| formula | symmetry | theory | remark | enthalpy of mixing ΔH_mix from the P4/nmm end members RbMgSb and AgMgSb [meV atom⁻¹] |
|---|---|---|---|---|
| RbAgMg₂Sb₂ | P4mm | HISS | doubtful: it includes the strain energy of another functional's geometry | 29.93 |